Relaxed structures from a DFT study of an adlayer of MeCp on Al-terminated D023-ZrAl3(110)

They can include metastable forms and reference structures, such as a clean host or a free molecule. Learned potentials proposed many of the starting structures, and made any amorphous part.

A slab (Al110C48H56Zr30), relaxed in rev-vdW-DF2 with the first 80 atoms held:
244
Lattice="16.5987 0 0 -7.5872 14.7631 0 0 0 27.5" pbc="T T F"
Al 8.299 0 6
Al 15.389 0.738 6
Al 5.881 1.476 6
Al 12.971 2.215 6
Al 3.462 2.953 6
Al 10.552 3.691 6
Al 1.044 4.429 6
Al 8.134 5.167 6
Al -1.375 5.905 6
Al 5.715 6.643 6
Al -3.794 7.382 6
Al 3.296 8.12 6
Al 10.386 8.858 6
Al 0.878 9.596 6
Al 7.968 10.334 6
Al -1.541 11.072 6
Al 5.549 11.81 6
Al -3.959 12.549 6
Al 3.131 13.287 6
Al -6.378 14.025 6
Al 3.546 0.37 7.417
Zr 10.692 1.2 7.417
Zr 1.07 1.753 7.417
Al 8.216 2.583 7.417
Al -1.292 3.323 7.417
Zr 5.854 4.153 7.417
Zr 12.831 4.705 7.417
Al 3.379 5.535 7.417
Al 10.47 6.275 7.417
Zr 1.017 7.105 7.417
Zr 7.994 7.658 7.417
Al -1.458 8.488 7.417
Al 5.633 9.228 7.417
Zr -3.82 10.058 7.417
Zr 3.157 10.611 7.417
Al 10.303 11.441 7.417
Al 0.796 12.181 7.417
Zr 7.942 13.011 7.417
Zr -1.68 13.563 7.417
Al 5.466 14.393 7.417
Al 8.299 0 8.834
Al 15.389 0.738 8.834
Al 5.881 1.476 8.834
Al 12.971 2.215 8.834
Al 3.462 2.953 8.834
Al 10.552 3.691 8.834
Al 1.044 4.429 8.834
Al 8.134 5.167 8.834
Al -1.375 5.905 8.834
Al 5.715 6.643 8.834
Al -3.794 7.382 8.834
Al 3.296 8.12 8.834
Al 10.386 8.858 8.834
Al 0.878 9.596 8.834
Al 7.968 10.334 8.834
Al -1.541 11.072 8.834
Al 5.549 11.81 8.834
Al -3.959 12.549 8.834
Al 3.131 13.287 8.834
Al -6.378 14.025 8.834
Zr 3.488 0.276 10.25
Al 10.634 1.106 10.25
Al 1.127 1.846 10.25
Zr 8.273 2.676 10.25
Zr -1.349 3.229 10.25
Al 5.797 4.059 10.25
Al 12.889 4.799 10.25
Zr 3.436 5.629 10.25
Zr 10.413 6.182 10.25
Al 0.96 7.012 10.25
Al 8.051 7.752 10.25
Zr -1.401 8.582 10.25
Zr 5.576 9.134 10.25
Al -3.877 9.964 10.25
Al 3.214 10.704 10.25
Zr 10.36 11.534 10.25
Zr 0.738 12.087 10.25
Al 7.885 12.917 10.25
Al -1.623 13.657 10.25
Zr 5.523 14.487 10.25
Al 8.302 0 11.553
Al 3.463 2.963 11.561
Al 1.042 4.433 11.571
Al -1.372 5.896 11.575
Al 12.788 7.377 11.622
Al 10.394 8.847 11.627
Al 7.964 10.333 11.561
Al 5.552 11.809 11.628
Al 3.136 13.282 11.58
Al 15.389 0.744 11.697
Al 5.879 1.484 11.653
Al 12.986 2.207 11.695
Al 10.534 3.692 11.7
Al 8.144 5.157 11.713
Al 5.708 6.657 11.699
Al 3.301 8.117 11.698
Al 0.87 9.6 11.702
Al -1.532 11.068 11.703
Al -3.959 12.545 11.701
Al -6.355 14.02 11.703
Zr 10.7 1.182 13.011
Zr 1.09 1.766 13.041
Zr 5.842 4.163 13.032
Zr 12.83 4.708 13.035
Zr 7.992 7.665 13.037
Zr -3.812 10.047 13.03
Zr 3.16 10.614 12.988
Zr 7.962 13.007 13.025
Zr -1.666 13.568 13.007
Zr 1.005 7.104 13.058
Al 8.246 2.657 13.303
Al 10.404 6.173 13.335
Al 5.588 9.189 13.314
Al 10.389 11.531 13.334
Al 0.755 12.085 13.323
Al -1.351 3.221 13.382
Al 3.451 5.675 13.44
Al 5.515 14.433 13.368
Al 3.515 0.265 13.463
Al -1.382 8.635 13.546
Al 3.475 2.962 14.182
Al 1.05 4.436 14.203
Al -1.389 5.919 14.205
Al 8.009 10.341 14.181
Al 0.737 14.744 14.187
Al 3.15 13.306 14.283
Al -3.789 7.402 14.386
Al 10.404 8.866 14.397
Al 5.626 11.817 14.416
Al 5.937 1.508 14.477
Al 15.438 0.708 14.576
Al 12.926 2.233 14.58
Al 10.579 3.618 14.584
Al 8.089 5.211 14.65
Al 5.764 6.657 14.607
Al 3.276 8.2 14.589
Al 0.94 9.613 14.648
Al -1.538 11.154 14.64
Al -3.911 12.507 14.633
Al -6.41 14.043 14.62
H 2.923 11.293 16.011
H 9.074 2.362 16.195
H 11.848 6.061 16.201
H 9.551 7.336 16.185
H 10.068 11.781 16.21
H 0.975 12.114 16.286
H 4.952 0.564 16.36
C 11.776 7.131 16.41
C 10.49 7.833 16.427
C 3.69 11.951 16.412
C 5.886 1.126 16.54
C 9.391 3.362 16.502
H 5.414 10.533 16.55
C 5.101 11.583 16.51
C -5.845 12.556 16.544
C 0.349 11.282 16.602
C 14.706 0.99 16.662
C 13.46 1.767 16.659
H 7.356 4.172 16.687
C 8.416 4.458 16.686
C 5.286 7.455 16.692
C 3.983 8.121 16.669
H 12.497 1.285 16.846
H 6.228 8.002 16.756
H 3.888 9.195 16.84
C -1.058 11.357 16.821
C -4.438 12.371 16.784
H -0.289 14.121 16.79
H 7.111 14.674 16.816
H -3.999 11.376 16.882
H -1.595 12.302 16.914
H 2.73 4.044 17.034
H 0.006 4.759 16.957
C 0.785 9.981 16.974
H 8.785 10.011 17.026
C -6.196 13.855 16.989
C 7.003 0.359 17.107
C -0.862 1.874 17.081
C 13.815 3.081 17.089
C 3.039 7.16 17.138
H 7.822 12.432 17.068
C 3.504 13.146 17.12
H -7.218 14.209 17.111
H 0.193 1.625 17.173
H 13.137 3.928 17.186
C 5.062 6.136 17.168
H 1.969 7.325 17.226
H 1.826 9.715 17.159
H 2.566 13.688 17.228
H 5.032 3.081 17.259
C -1.403 3.154 17.311
H 5.828 5.379 17.326
H -0.257 7.141 17.322
C -3.978 7.818 17.317
H 2.52 1.838 17.389
C 5.78 2.303 17.392
C 10.453 3.603 17.403
C 3.683 5.948 17.409
C 10.596 8.889 17.376
C -1.444 10.121 17.443
C 5.703 12.55 17.4
H 11.31 2.952 17.546
H -2.942 7.555 17.515
C -0.345 9.285 17.538
C -3.988 13.55 17.477
C -5.033 14.458 17.58
C -0.663 4.373 17.748
C 8.942 5.287 17.738
H 7.895 7.178 17.68
C 4.746 13.506 17.72
C 9.48 9.759 17.847
H -2.451 9.877 17.761
C 3.013 4.7 17.879
C 11.915 8.898 17.871
C 7.101 12.453 17.906
H -2.98 13.719 17.854
H -1.364 5.177 18.011
C 10.194 4.79 18.113
C -0.323 7.908 18.114
C 2.613 1.064 18.173
C 7.542 1.054 18.174
C 6.773 2.263 18.343
H 9.847 10.694 18.293
H 2.09 4.939 18.424
C 8.263 6.435 18.403
H 4.911 14.373 18.358
H 3.659 4.115 18.549
H 7.251 11.516 18.467
H -0.037 4.166 18.631
H 8.879 9.239 18.612
H -4.305 9.623 18.591
H 7.358 13.286 18.575
H 3.569 1.234 18.686
H 9.621 1.205 18.748
H -1.23 7.711 18.702
H 10.856 5.255 18.845
H 0.537 7.764 18.787
H 1.796 1.231 18.894
C 8.702 0.66 19.031
H 7.386 6.096 18.979
H 1.323 14.346 18.962
H 6.983 3.026 19.095
H 8.949 6.942 19.095
H 8.51 0.898 20.088

A slab (Al110C60H70Zr30), relaxed in rev-vdW-DF2 with the first 80 atoms held:
270
Lattice="16.5987 0 0 -7.5872 14.7631 0 0 0 27.5" pbc="T T F"
Al 8.299 0 6
Al 15.389 0.738 6
Al 5.881 1.476 6
Al 12.971 2.215 6
Al 3.462 2.953 6
Al 10.552 3.691 6
Al 1.044 4.429 6
Al 8.134 5.167 6
Al -1.375 5.905 6
Al 5.715 6.643 6
Al -3.794 7.382 6
Al 3.296 8.12 6
Al 10.386 8.858 6
Al 0.878 9.596 6
Al 7.968 10.334 6
Al -1.541 11.072 6
Al 5.549 11.81 6
Al -3.959 12.549 6
Al 3.131 13.287 6
Al -6.378 14.025 6
Al 3.546 0.37 7.417
Zr 10.692 1.2 7.417
Zr 1.07 1.753 7.417
Al 8.216 2.583 7.417
Al -1.292 3.323 7.417
Zr 5.854 4.153 7.417
Zr 12.831 4.705 7.417
Al 3.379 5.535 7.417
Al 10.47 6.275 7.417
Zr 1.017 7.105 7.417
Zr 7.994 7.658 7.417
Al -1.458 8.488 7.417
Al 5.633 9.228 7.417
Zr -3.82 10.058 7.417
Zr 3.157 10.611 7.417
Al 10.303 11.441 7.417
Al 0.796 12.181 7.417
Zr 7.942 13.011 7.417
Zr -1.68 13.563 7.417
Al 5.466 14.393 7.417
Al 8.299 0 8.834
Al 15.389 0.738 8.834
Al 5.881 1.476 8.834
Al 12.971 2.215 8.834
Al 3.462 2.953 8.834
Al 10.552 3.691 8.834
Al 1.044 4.429 8.834
Al 8.134 5.167 8.834
Al -1.375 5.905 8.834
Al 5.715 6.643 8.834
Al -3.794 7.382 8.834
Al 3.296 8.12 8.834
Al 10.386 8.858 8.834
Al 0.878 9.596 8.834
Al 7.968 10.334 8.834
Al -1.541 11.072 8.834
Al 5.549 11.81 8.834
Al -3.959 12.549 8.834
Al 3.131 13.287 8.834
Al -6.378 14.025 8.834
Zr 3.488 0.276 10.25
Al 10.634 1.106 10.25
Al 1.127 1.846 10.25
Zr 8.273 2.676 10.25
Zr -1.349 3.229 10.25
Al 5.797 4.059 10.25
Al 12.889 4.799 10.25
Zr 3.436 5.629 10.25
Zr 10.413 6.182 10.25
Al 0.96 7.012 10.25
Al 8.051 7.752 10.25
Zr -1.401 8.582 10.25
Zr 5.576 9.134 10.25
Al -3.877 9.964 10.25
Al 3.214 10.704 10.25
Zr 10.36 11.534 10.25
Zr 0.738 12.087 10.25
Al 7.885 12.917 10.25
Al -1.623 13.657 10.25
Zr 5.523 14.487 10.25
Al 8.297 -0.001 11.579
Al 5.876 1.477 11.603
Al 3.459 2.952 11.579
Al 1.038 4.43 11.602
Al -1.378 5.904 11.58
Al 12.8 7.382 11.603
Al 10.384 8.857 11.579
Al 7.963 10.335 11.603
Al 5.547 11.81 11.579
Al 3.125 13.288 11.602
Al 15.378 0.729 11.683
Al 12.977 2.186 11.708
Al 10.541 3.681 11.683
Al 8.14 5.139 11.708
Al 5.704 6.635 11.683
Al 3.302 8.091 11.708
Al 0.866 9.586 11.683
Al -1.534 11.044 11.708
Al -3.971 12.54 11.683
Al -6.372 13.997 11.708
Zr 1.074 1.744 12.997
Zr 12.835 4.697 12.997
Zr 7.998 7.649 12.997
Zr 3.161 10.602 12.996
Zr -1.677 13.554 12.997
Zr 10.663 1.195 13.08
Zr 5.826 4.148 13.075
Zr 0.988 7.1 13.08
Zr -3.849 10.053 13.076
Zr 7.913 13.005 13.078
Al 3.516 0.31 13.303
Al -1.321 3.264 13.3
Al 10.44 6.216 13.303
Al 5.604 9.169 13.302
Al 0.766 12.122 13.301
Al 8.245 2.668 13.39
Al 3.41 5.622 13.389
Al -1.429 8.574 13.391
Al 10.333 11.526 13.389
Al 5.497 14.48 13.39
Al 5.909 1.383 14.319
Al 3.404 2.873 14.27
Al 1.075 4.334 14.314
Al -1.437 5.826 14.271
Al 12.834 7.288 14.318
Al 10.327 8.779 14.27
Al 7.998 10.24 14.317
Al 5.489 11.731 14.27
Al 3.162 13.192 14.314
Al 0.65 14.684 14.27
Al 15.432 0.794 14.516
Al 10.593 3.746 14.516
Al 5.757 6.697 14.515
Al 0.92 9.653 14.516
Al -3.918 12.602 14.516
Al 12.933 2.254 14.595
Al 8.093 5.204 14.595
Al 3.259 8.16 14.594
Al -1.581 11.11 14.596
Al -6.417 14.064 14.594
H 10.324 1.281 15.624
H 5.468 4.23 15.643
H 0.654 7.185 15.624
H -4.203 10.137 15.638
H 7.569 13.088 15.633
C 9.958 0.316 16.012
C 5.107 3.264 16.031
C 0.286 6.219 16.012
C -4.565 9.171 16.026
C 7.204 12.123 16.021
H -0.881 2.509 16.238
H 6.051 8.397 16.244
H 1.207 11.361 16.242
H 10.891 5.433 16.252
H -3.617 14.284 16.252
C 5.973 2.171 16.403
H 7.051 2.34 16.426
C 1.147 5.128 16.398
H 2.225 5.289 16.416
C -3.699 8.079 16.4
H -2.621 8.247 16.422
C 8.066 11.03 16.401
H 9.145 11.194 16.422
C 3.233 13.987 16.395
H 4.311 14.151 16.414
C 8.691 0.095 16.611
C 14.949 1.803 16.552
C 3.842 3.034 16.627
C 10.114 4.733 16.558
C -0.982 6.001 16.608
C 5.277 7.696 16.554
C 10.77 8.943 16.623
C 0.438 10.656 16.554
C 5.937 11.899 16.616
C -4.396 13.586 16.558
H 1.56 0.314 16.713
H 7.893 0.823 16.661
C 13.549 2.202 16.709
H 13.297 3.269 16.725
H 3.038 3.755 16.677
C 8.717 5.148 16.707
H 8.477 6.218 16.718
H -1.778 6.731 16.658
C 3.879 8.106 16.706
H 3.637 9.176 16.718
H 9.966 9.665 16.673
C -0.963 11.057 16.71
H -1.214 12.124 16.726
H 5.137 12.625 16.666
C -5.792 14.007 16.705
C 5.238 1.35 17.332
C 0.406 4.316 17.331
C 12.164 7.259 17.331
C 7.327 10.214 17.332
C 2.494 13.174 17.329
C 15.163 0.685 17.378
C 3.949 1.86 17.425
H 1.179 2.311 17.386
C 10.313 3.618 17.393
C -0.881 4.833 17.416
H 12.953 5.261 17.37
C 5.48 6.58 17.387
C 10.876 7.77 17.423
H 8.106 8.211 17.38
C 0.649 9.538 17.382
C 6.039 10.729 17.42
H 3.272 11.171 17.378
C -4.203 12.472 17.396
C 1.207 13.689 17.417
H -1.56 14.114 17.369
H 16.113 0.173 17.5
H 11.255 3.094 17.521
H 6.425 6.06 17.513
H 1.598 9.023 17.505
H -3.263 11.945 17.526
C 12.999 1.293 17.675
C 8.153 4.25 17.674
C 3.319 7.206 17.673
C -1.515 10.149 17.676
C -6.361 13.113 17.673
H 3.158 1.424 18.031
H 7.129 4.268 18.047
H -1.674 4.404 18.024
H 2.296 7.222 18.048
H 10.085 7.335 18.029
H 5.247 10.296 18.026
H 9.214 13.136 18.044
H 0.415 13.258 18.024
C 5.743 0.157 18.069
C 13.967 0.37 18.072
H 11.977 1.301 18.053
C 0.902 3.125 18.078
C 9.11 3.319 18.081
C 12.67 6.067 18.069
C 4.279 6.277 18.077
C 7.826 9.022 18.075
C -0.548 9.225 18.074
H -2.537 10.158 18.053
C 2.993 11.983 18.073
C -5.408 12.179 18.083
H 6.64 0.393 18.662
H 1.799 3.358 18.67
H 11.9 5.67 18.744
H -3.032 6.304 18.661
H 7.053 8.631 18.749
H 8.723 9.256 18.668
H 2.221 11.593 18.749
H 3.891 12.217 18.664
H -2.614 14.521 18.743
H 9.295 1.286 18.82
H 0.127 2.739 18.754
H 4.464 4.243 18.811
H -0.345 7.191 18.804
H 11.364 10.147 18.824
H 6.582 13.098 18.799
C 8.943 2.277 19.145
C 4.118 5.234 19.14
C -0.699 8.178 19.135
C -5.58 11.14 19.148
C 6.231 14.086 19.132
H 7.89 2.185 19.446
H 3.067 5.144 19.45
H -1.749 8.078 19.445
H 5.182 13.987 19.446
H 9.965 11.055 19.451
H 9.519 2.55 20.045
H 4.702 5.504 20.036
H -0.117 8.451 20.031
H -5.001 11.41 20.047
H 6.817 14.357 20.026

A slab (Al110C60H70Zr30), relaxed in rev-vdW-DF2 with the first 80 atoms held:
270
Lattice="16.5987 0 0 -7.5872 14.7631 0 0 0 27.5" pbc="T T F"
Al 8.299 0 6
Al 15.389 0.738 6
Al 5.881 1.476 6
Al 12.971 2.215 6
Al 3.462 2.953 6
Al 10.552 3.691 6
Al 1.044 4.429 6
Al 8.134 5.167 6
Al -1.375 5.905 6
Al 5.715 6.643 6
Al -3.794 7.382 6
Al 3.296 8.12 6
Al 10.386 8.858 6
Al 0.878 9.596 6
Al 7.968 10.334 6
Al -1.541 11.072 6
Al 5.549 11.81 6
Al -3.959 12.549 6
Al 3.131 13.287 6
Al -6.378 14.025 6
Al 3.546 0.37 7.417
Zr 10.692 1.2 7.417
Zr 1.07 1.753 7.417
Al 8.216 2.583 7.417
Al -1.292 3.323 7.417
Zr 5.854 4.153 7.417
Zr 12.831 4.705 7.417
Al 3.379 5.535 7.417
Al 10.47 6.275 7.417
Zr 1.017 7.105 7.417
Zr 7.994 7.658 7.417
Al -1.458 8.488 7.417
Al 5.633 9.228 7.417
Zr -3.82 10.058 7.417
Zr 3.157 10.611 7.417
Al 10.303 11.441 7.417
Al 0.796 12.181 7.417
Zr 7.942 13.011 7.417
Zr -1.68 13.563 7.417
Al 5.466 14.393 7.417
Al 8.299 0 8.834
Al 15.389 0.738 8.834
Al 5.881 1.476 8.834
Al 12.971 2.215 8.834
Al 3.462 2.953 8.834
Al 10.552 3.691 8.834
Al 1.044 4.429 8.834
Al 8.134 5.167 8.834
Al -1.375 5.905 8.834
Al 5.715 6.643 8.834
Al -3.794 7.382 8.834
Al 3.296 8.12 8.834
Al 10.386 8.858 8.834
Al 0.878 9.596 8.834
Al 7.968 10.334 8.834
Al -1.541 11.072 8.834
Al 5.549 11.81 8.834
Al -3.959 12.549 8.834
Al 3.131 13.287 8.834
Al -6.378 14.025 8.834
Zr 3.488 0.276 10.25
Al 10.634 1.106 10.25
Al 1.127 1.846 10.25
Zr 8.273 2.676 10.25
Zr -1.349 3.229 10.25
Al 5.797 4.059 10.25
Al 12.889 4.799 10.25
Zr 3.436 5.629 10.25
Zr 10.413 6.182 10.25
Al 0.96 7.012 10.25
Al 8.051 7.752 10.25
Zr -1.401 8.582 10.25
Zr 5.576 9.134 10.25
Al -3.877 9.964 10.25
Al 3.214 10.704 10.25
Zr 10.36 11.534 10.25
Zr 0.738 12.087 10.25
Al 7.885 12.917 10.25
Al -1.623 13.657 10.25
Zr 5.523 14.487 10.25
Al 5.877 1.475 11.534
Al 1.04 4.428 11.534
Al 12.801 7.38 11.534
Al 7.964 10.333 11.534
Al 3.127 13.285 11.534
Al 8.298 0.001 11.659
Al 15.38 0.738 11.703
Al 12.982 2.2 11.709
Al 3.461 2.953 11.659
Al 10.543 3.691 11.703
Al 8.145 5.153 11.709
Al -1.376 5.906 11.659
Al 5.706 6.644 11.704
Al 3.308 8.105 11.709
Al 10.385 8.858 11.659
Al 0.868 9.596 11.704
Al -1.53 11.058 11.708
Al 5.548 11.811 11.659
Al -3.969 12.549 11.703
Al -6.367 14.011 11.709
Zr 10.699 1.193 13.035
Zr 1.068 1.755 13.003
Zr 5.862 4.146 13.035
Zr 12.829 4.708 13.003
Zr 1.025 7.098 13.035
Zr 7.992 7.66 13.003
Zr -3.812 10.052 13.035
Zr 3.155 10.613 13.003
Zr 7.949 13.004 13.035
Zr -1.682 13.566 13.002
Al 3.487 0.301 13.318
Al -1.35 3.252 13.32
Al 10.412 6.206 13.319
Al 5.574 9.158 13.32
Al 0.737 12.11 13.319
Al 8.29 2.66 13.43
Al 3.452 5.612 13.428
Al -1.385 8.565 13.429
Al 10.377 11.518 13.429
Al 5.539 14.47 13.428
Al 5.892 1.458 14.15
Al 1.054 4.41 14.151
Al -3.783 7.363 14.15
Al 7.979 10.315 14.151
Al 3.141 13.268 14.151
Al 3.446 2.891 14.485
Al -1.391 5.843 14.485
Al 10.37 8.797 14.485
Al 5.533 11.748 14.485
Al 0.696 14.701 14.485
Al 15.458 0.725 14.626
Al 12.921 2.224 14.618
Al 10.622 3.68 14.626
Al 8.084 5.177 14.619
Al 5.784 6.632 14.626
Al 3.247 8.129 14.618
Al 0.947 9.583 14.627
Al -1.59 11.083 14.617
Al -3.889 12.539 14.625
Al -6.428 14.034 14.618
H 8.658 1.295 16.383
H -0.682 2.518 16.398
H 3.816 4.251 16.383
H 11.069 5.492 16.387
H -1.028 7.199 16.386
H 6.238 8.428 16.399
H 10.753 10.154 16.382
H 1.406 11.372 16.402
H 5.9 13.106 16.384
H -3.445 14.359 16.385
C 8.529 0.208 16.543
C 3.69 3.163 16.544
C -1.151 6.11 16.544
C 10.62 9.067 16.543
C 5.774 12.018 16.543
C 15.12 1.805 16.62
C 13.694 2.187 16.615
C 10.277 4.776 16.615
C 8.85 5.149 16.618
C 5.442 7.715 16.621
C 4.015 8.094 16.616
C 0.605 10.663 16.622
C -0.819 11.051 16.614
C -4.235 13.64 16.614
C -5.664 14.006 16.616
H 1.698 0.321 16.676
H 13.481 3.268 16.672
H 8.628 6.227 16.677
H 3.799 9.174 16.673
H -1.028 12.133 16.669
H 5.882 2.609 16.789
H 1.041 5.56 16.789
H -3.789 8.501 16.786
H 7.966 11.464 16.789
H 3.132 14.409 16.786
C 4.85 2.467 17.116
C 0.01 5.416 17.117
C 11.777 8.364 17.114
C 6.935 11.322 17.116
C 2.1 14.27 17.114
H 6.382 0.157 17.259
H 1.542 3.106 17.257
H 13.299 6.047 17.257
H 8.473 9.022 17.259
H 3.627 11.96 17.256
C 2.564 2.75 17.381
C -2.277 5.694 17.381
C 9.493 8.661 17.382
C 4.649 11.604 17.38
C -0.184 14.562 17.381
C 15.253 0.72 17.508
C 13.053 1.27 17.52
C 10.421 3.687 17.497
C 8.218 4.225 17.521
C 5.576 6.629 17.509
C 3.376 7.175 17.518
C 0.73 9.576 17.51
C -1.467 10.137 17.514
C -4.086 12.553 17.497
C -6.291 13.08 17.52
H 11.988 1.246 17.748
H 11.366 3.209 17.747
H 2.31 7.147 17.745
H -2.533 10.116 17.739
H -3.138 12.081 17.748
H 16.193 0.237 17.765
H 7.154 4.193 17.755
H 6.517 6.148 17.766
H 1.668 9.089 17.768
H 9.243 13.043 17.753
C 13.987 0.385 18.057
C 9.159 3.343 18.051
C 4.31 6.291 18.056
C -0.539 9.246 18.054
C -5.346 12.202 18.05
C 4.42 1.682 18.163
C -0.419 4.63 18.162
C 11.343 7.581 18.16
C 6.504 10.535 18.161
C 1.668 13.486 18.159
C 2.999 1.863 18.342
C -1.84 4.807 18.341
C 9.924 7.77 18.341
C 5.083 10.716 18.34
C 0.248 13.671 18.341
H 5.041 1.029 18.778
H 0.203 3.978 18.778
H 11.961 6.925 18.775
H 7.125 9.882 18.776
H 2.287 12.83 18.774
H 9.373 1.345 18.865
H 4.515 4.296 18.879
H -0.34 7.252 18.881
H -5.12 10.207 18.867
H 6.58 13.146 18.867
C 8.914 2.314 19.109
C 4.055 5.267 19.116
C -0.804 8.222 19.112
C -5.587 11.173 19.108
C 6.146 14.124 19.118
H -1.882 8.06 19.248
H 7.839 2.15 19.263
H 2.978 5.105 19.262
H 3.21 10.358 19.348
H 9.937 11.001 19.259
H 5.07 13.986 19.289
H 2.234 0.115 19.364
C 2.185 1.215 19.418
H 1.127 1.509 19.352
H 13.997 3.058 19.364
C 13.947 4.159 19.418
H 12.888 4.451 19.354
H 9.152 6.026 19.364
C 9.107 7.127 19.417
H 8.05 7.425 19.352
H 4.321 8.966 19.362
C 4.269 10.067 19.415
H -0.525 11.925 19.36
C -0.567 13.025 19.417
H -1.623 13.326 19.356
H 9.345 2.649 20.068
H 4.478 5.605 20.077
H -0.39 8.562 20.077
H -5.162 11.512 20.069
H 6.601 14.449 20.07
H 2.554 1.504 20.416
H -2.283 4.448 20.416
H 9.476 7.415 20.416
H 4.635 10.357 20.414
H -0.193 13.309 20.415
